crystal, symmetry, case, functional, remark, result
reaction [V(H₂O)₆]³⁺ + C₂H₆O₇P₂²⁻ ⇌ [V(C₂H₆O₇P₂)(H₂O)₄]⁺ + 2 H₂O in aqueous solution, -, "ligand, in any protonation state: 1-hydroxyethane-1,1-diphosphonate", ωB97M-V/C-PCM//B3LYP-D4 with no outer waters, the same calculation in ωB97M-V/SMD missed its lab check, log10 of the binding constant at 25 °C 39.9
SiCl₃I* dissociation to SiCl₃* and I* on Mo/Si-terminated t-MoSi₂(110), -, -, optB88-vdW//rev-vdW-DF2, the same calculation in rev-vdW-DF2 missed its lab check, activation barrier from the adsorbed reactant 0.19 eV; energy of the transition state relative to the gas-phase reactant -2.13 eV
amorphous Ga2O3, -, "O atom (bonded to 4 Ga at 1.87 to 2.25 Å), defect-free, quenched sample 5", HSE06 on r2SCAN geometries, such values missed their lab check; a learned potential made the glass, quadrupole coupling C_Q of ¹⁷O 4.38 MHz
Mo, No. 229, "complex of substitutional Cl_Mo with off-centre F_Mo, supercell of 108 sites, pair distance 3.09 Å, ideal sites 4.46 Å apart, 3 shared host neighbours, F with 5 neighbouring Mo", RPBE on rescaled r2SCAN geometries, "the same calculation in r2SCAN missed its lab check on indium's pairs in Cu and Ag; may include binding to the vacancy beside F; the interaction reaches far, so further shells and periodic images may matter", binding energy (positive if they attract) 0.045 eV
MoC, No. 187, "vacancy-mediated migration of Au, substituting for C, as a complex with a vacant C site", r2SCAN meta-GGA, not checked against measurements; the host rearranges differently round the pair and the lone vacancy, solute-vacancy binding energy (positive if they attract) 0.87 eV
polar orthorhombic (Pca21) Hf0.5Zr0.5O2 with Be on 3.12% of the cation sites and compensating vacancies on 1.56% of the O sites, -, "(001) film at -2% biaxial strain, one quasi-random Zr16Hf15BeO63 cell, uniform polarization reversal with oxygen crossing the cation planes, through Pbcm", r2SCAN+rVV10, -, mean travel of the anions relative to the cations 0.696 Å; effective charge of an anion over its travel -1.93 e
a-In-Ga-O (cation ratio In:Ga = 2:1), -, "Ga atom (bonded to 5 O; 3.74 Å from the defect) at interstitial H (charge +1; as a hydroxyl; nearest metals In at 2.5 Å, In at 2.5 Å, In at 2.8 Å, In at 3.0 Å and In at 3.1 Å)", LAK on r2SCAN geometries, such values missed their lab check; a learned potential made the glass, quadrupole coupling C_Q of ⁷¹Ga 7.9 MHz
monoclinic ZrO₂, No. 14, "O self-interstitial paired with a substitutional Ge impurity at the Zr site, net charge +2, oxygen site of coordination number 3, defect symmetry C1", PBEsol at r2SCAN's lattice, -, bond length O-O (the shortest at the defect) 1.466 Å; bond length O-O (the 2nd shortest at the defect) 1.479 Å
H-covered (0001̄) surface of InN, -, "reaction Ga(CH3)3(g) + H* → Ga(CH3)2* + CH4(g) (exchange with a surface group; the molecule's C atom bonds to the surface group's H atom, and the rest of the molecule stays on the surface) at a surface N atom, 3/4 ML H, 1.30 nm² supercell", HSE06-D3(BJ)//r2SCAN+rVV10, not checked against measurements, "adsorption energy before reaction (negative if bound) -2.02 eV; reaction energy (from the separated reactants to the separated products) -0.84 eV; reaction energy (from the separated reactants to the adsorbed products, before desorption) -1.09 eV; desorption energy of the gaseous product 0.24 eV"
amorphous InGaZnO_x (In/Ga/Zn molar ratio 3/2/1), -, "O atom (bonded to 4 In at 2.17 to 2.23 Å), quenched sample no. 8, free of defects", r2SCAN meta-GGA, such values missed their lab check; a learned potential made the glass, quadrupole coupling C_Q of ¹⁷O -2.13 MHz; field-gradient asymmetry η 0.18
the gas-phase protolysis IrH3F3 + H2 → IrH4F2 + HF, -, -, ωB97X-D3(BJ), -, H-H distance (reacting bond in the second reactant) 0.76 Å; H-H Mayer bond order (reacting bond in the second reactant) 1.00
Si(001)-(2×1) surface terminated with hydrogen except at the reaction site, -, "band of the antisymmetric Ge-H stretch of GeH3 bonded to Ge (mixed with the antisymmetric Ge-H stretch of GeH3 bonded to Si; 2 modes per cell) at the reacting site after the step Ge2H6(g) → GeH3* + GeH3* (at the two atoms of one dimer (bare Si and bare Ge)), slab model with a cell area of 2.4 nm²", rev-vdW-DF2, the product may have lower forms, mean length of the stretching bonds 1.541 Å
clean Ni(111), -, "ordered monolayer of the alkyne C12H5F17 (R-C≡CH → RCC* + ½ H2, R = 1H,1H,2H,2H-perfluorodecyl), 1-molecule cell, 2.4 molecules/nm²", rev-vdW-DF2, not checked against measurements, "reaction energy per molecule (from the uncoated surface and the gas, negative if favourable) -2.55 eV; reaction energy per area (from the uncoated surface and the gas, negative if favourable) -6.1 eV/nm²; work function of the uncoated surface 5.37 eV"
InGaZnO₄, No. 10, "interstitial N atom, Ga and Zn ordered in rows, charge 0, spin 1/2, about Cs symmetry, nucleus: O with 1 N at 1.34 Å and 2 In at 2.15 Å, 1.34 Å from the atom with the most spin", HSE06 hybrid DFT, "the sign means little, as η is near 1", quadrupole coupling eQVzz/h of ¹⁷O 10.7 MHz; field-gradient asymmetry η 0.97
"aqueous conversion of [Ba(C6H5O2)(H2O)8]⁺ (capped square antiprismatic, singlet, ligand bound by 1 phenolic O, protonated at phenolic O) to [Ba(C6H5O2)(H2O)7]⁺ (dodecahedral, singlet, ligand bound by 1 phenolic O, protonated at phenolic O)", -, "balanced by liquid water; ligand, in any protonation state: catecholate", r2SCAN-D4/SMD//B3LYP-D4 with no outer waters, not checked against measurements, standard Gibbs energy change at 25 °C -8.4 kJ/mol
unfunctionalized (101̄0) face of ZnO in the wurtzite structure, -, "surface Zn atom (bonded to 3 O, and to Cl of the adsorbate; 0.1 Å above the adsorbate-free surface's top heavy atom; one of 3 alike) beside reacted MoO2Cl2 (split into ClMoO2 (on O and Zn) and Cl (on Zn)), surface coverage 0.75 nm⁻²", HSE06 ΔSCF on r2SCAN+rVV10 geometries, "its lab check passed, but had no case like this; other products may be lower", core-level Zn 2p3/2 binding-energy shift (relative to the substrate's own line) 0.63 eV